Relaxed structures from a DFT study of AlH2Cp adsorbed on Al-terminated NiAl(100)

They can include metastable forms and reference structures, such as a clean host or a free molecule. Learned potentials proposed many of the starting structures, and made any amorphous part.

A slab (Al49C5H7Ni36), relaxed in rev-vdW-DF2 with the first 48 atoms held:
97
Lattice="10.3862 0 0 -3.9947 9.5872 0 0 0 25" pbc="T T F"
Al 1.997 0.4 6
Al 5.992 1.198 6
Al -0.399 1.997 6
Al 3.595 2.796 6
Al 7.59 3.595 6
Al 1.198 4.394 6
Al 5.193 5.193 6
Al -1.198 5.992 6
Al 2.796 6.791 6
Al 6.791 7.59 6
Al 0.399 8.389 6
Al 4.394 9.188 6
Ni 0 0 7.44
Ni 3.995 0.799 7.44
Ni 7.989 1.598 7.44
Ni 1.598 2.397 7.44
Ni 5.593 3.196 7.44
Ni -0.799 3.995 7.44
Ni 3.196 4.794 7.44
Ni 7.19 5.593 7.44
Ni 0.799 6.392 7.44
Ni 4.794 7.19 7.44
Ni -1.598 7.989 7.44
Ni 2.397 8.788 7.44
Al 1.997 0.4 8.881
Al 5.992 1.198 8.881
Al -0.399 1.997 8.881
Al 3.595 2.796 8.881
Al 7.59 3.595 8.881
Al 1.198 4.394 8.881
Al 5.193 5.193 8.881
Al -1.198 5.992 8.881
Al 2.796 6.791 8.881
Al 6.791 7.59 8.881
Al 0.399 8.389 8.881
Al 4.394 9.188 8.881
Ni 0 0 10.321
Ni 3.995 0.799 10.321
Ni 7.989 1.598 10.321
Ni 1.598 2.397 10.321
Ni 5.593 3.196 10.321
Ni -0.799 3.995 10.321
Ni 3.196 4.794 10.321
Ni 7.19 5.593 10.321
Ni 0.799 6.392 10.321
Ni 4.794 7.19 10.321
Ni -1.598 7.989 10.321
Ni 2.397 8.788 10.321
Al -0.416 1.969 11.733
Al 1.219 4.42 11.733
Al 5.2 5.194 11.745
Al 6.792 7.583 11.745
Al 2.011 0.383 11.751
Al 5.99 1.18 11.81
Al 3.616 2.791 11.751
Al 7.588 3.59 11.761
Al -1.194 5.996 11.761
Al 2.775 6.834 11.798
Al 0.415 8.398 11.81
Al 4.346 9.191 11.798
Ni 1.593 2.4 13.089
Ni -0.749 3.962 13.118
Ni 4.809 7.18 13.123
Ni 3.24 4.821 13.194
Ni 7.162 5.611 13.231
Ni 6.383 9.536 13.194
Ni 3.991 0.801 13.302
Ni 7.999 1.589 13.282
Ni 5.585 3.273 13.255
Ni 0.811 6.386 13.282
Ni -1.672 7.967 13.255
Ni 2.312 8.845 13.642
Al 1.935 0.462 14.567
Al -0.357 2.005 14.55
Al 3.513 2.83 14.567
Al 7.675 3.629 14.574
Al 1.208 4.352 14.55
Al -1.197 5.9 14.574
Al 5.973 1.41 14.656
Al 5.22 5.187 14.724
Al 2.849 6.704 14.674
Al 6.807 7.567 14.724
Al 0.197 8.325 14.656
Al 4.495 9.172 14.674
Al 2.159 8.947 16.298
H 5.909 1.092 16.387
H 0.467 8.506 16.387
C 4.981 6.125 16.514
C 5.849 7.428 16.514
C 3.503 6.61 16.623
C 4.833 8.604 16.623
H 2.867 5.902 17.178
H 5.242 9.464 17.179
C 3.565 8.009 17.275
H 5.254 5.486 17.372
H 6.544 7.422 17.372
H 3.624 7.97 18.377

A slab (Al49C5H7Ni36), relaxed in rev-vdW-DF2 with the first 48 atoms held:
97
Lattice="10.3862 0 0 -3.9947 9.5872 0 0 0 25" pbc="T T F"
Al 1.997 0.4 6
Al 5.992 1.198 6
Al -0.399 1.997 6
Al 3.595 2.796 6
Al 7.59 3.595 6
Al 1.198 4.394 6
Al 5.193 5.193 6
Al -1.198 5.992 6
Al 2.796 6.791 6
Al 6.791 7.59 6
Al 0.399 8.389 6
Al 4.394 9.188 6
Ni 0 0 7.44
Ni 3.995 0.799 7.44
Ni 7.989 1.598 7.44
Ni 1.598 2.397 7.44
Ni 5.593 3.196 7.44
Ni -0.799 3.995 7.44
Ni 3.196 4.794 7.44
Ni 7.19 5.593 7.44
Ni 0.799 6.392 7.44
Ni 4.794 7.19 7.44
Ni -1.598 7.989 7.44
Ni 2.397 8.788 7.44
Al 1.997 0.4 8.881
Al 5.992 1.198 8.881
Al -0.399 1.997 8.881
Al 3.595 2.796 8.881
Al 7.59 3.595 8.881
Al 1.198 4.394 8.881
Al 5.193 5.193 8.881
Al -1.198 5.992 8.881
Al 2.796 6.791 8.881
Al 6.791 7.59 8.881
Al 0.399 8.389 8.881
Al 4.394 9.188 8.881
Ni 0 0 10.321
Ni 3.995 0.799 10.321
Ni 7.989 1.598 10.321
Ni 1.598 2.397 10.321
Ni 5.593 3.196 10.321
Ni -0.799 3.995 10.321
Ni 3.196 4.794 10.321
Ni 7.19 5.593 10.321
Ni 0.799 6.392 10.321
Ni 4.794 7.19 10.321
Ni -1.598 7.989 10.321
Ni 2.397 8.788 10.321
Al -0.381 2.015 11.746
Al 4.379 9.174 11.737
Al 2.001 0.397 11.776
Al 5.979 1.195 11.758
Al 3.602 2.787 11.775
Al 7.589 3.611 11.756
Al 1.205 4.386 11.763
Al 5.205 5.191 11.802
Al -1.213 5.997 11.771
Al 2.806 6.783 11.761
Al 6.796 7.586 11.768
Al 0.383 8.404 11.774
Ni 8.008 1.601 13.137
Ni 0.797 6.396 13.115
Ni 10.338 0.016 13.158
Ni 5.601 3.183 13.231
Ni -0.786 4.034 13.219
Ni 3.191 4.786 13.229
Ni 4.783 7.182 13.234
Ni 2.364 8.758 13.201
Ni 3.987 0.788 13.319
Ni 1.632 2.419 13.275
Ni 7.214 5.603 13.29
Ni -1.575 7.959 13.273
Al 4.374 9.207 14.546
Al 1.931 0.379 14.58
Al 6.051 1.179 14.564
Al -0.412 2.007 14.554
Al 7.608 3.562 14.575
Al 6.766 7.628 14.589
Al 3.633 2.803 14.664
Al 1.19 4.41 14.658
Al 5.229 5.21 14.731
Al -1.18 5.986 14.75
Al 2.812 6.796 14.667
Al 0.408 8.387 14.74
H 3.488 2.911 16.346
C -0.141 6.092 16.515
C 0.697 7.41 16.511
C 0.91 4.937 16.594
C 2.18 6.952 16.585
Al 3.916 4.551 16.994
H 0.523 4.065 17.148
H 2.813 7.681 17.118
C 2.172 5.55 17.221
H -0.823 6.072 17.383
H 0.42 8.045 17.371
H 4.825 4.101 18.234
H 2.023 5.644 18.323
